Computed values

HSE06//r²SCAN+rVV10 run on one adsorbed S atom on the bare (10-10) surface of AlN (remark: the same calculation in r2SCAN+rVV10 missed its lab check on barriers) finished: hopping diffusion barrier in the easiest direction = 1.684 eV, hopping diffusion barrier in the second easiest direction = 1.684 eV
RPBE run on a single Mn adatom on Pd(111) (remark: the same calculation in r2SCAN+rVV10 missed its lab check on barriers; the slab's magnetism may be an artefact) finished: hopping diffusion barrier in the easiest direction = 0.106 eV
PBEsol run on isolated Au adatom on Ir(111) under 1.5% biaxial compressive strain (remark: not checked against measurements) finished: hopping diffusion barrier in the easiest direction = 0.163 eV
PBEsol run on Zr monomer on Rh(110) (remark: the same calculation in r2SCAN+rVV10 missed its lab check on barriers; the adatom is metastable, as it's lower once it enters or rearranges the surface) finished: hopping diffusion barrier in the easiest direction = 0.224 eV, hopping diffusion barrier in the second easiest direction = 1.568 eV, barrier for exchange with a surface atom = 0.455 eV